{"compound": "hydroxylated monoclinic ZrO2(001), with 7.5 bridging OH per nm²", "system": "surface Zr atom (bonded to 6 O, and to N of the adsorbate; 1.0 Å below the adsorbate-free surface's top heavy atom) beside the adsorbed product of the step O-H* + Zr(NEtMe)4 → O-Zr(NEtMe)3* + HNEtMe, coverage 0.93 per nm²", "method": "r²SCAN+rVV10", "remark": "the product may have lower forms", "shortest bond length Zr-O [Å]": 2.02, "longest bond length Zr-O [Å]": 2.43, "bond length Zr-N (to the adsorbate) [Å]": 2.57}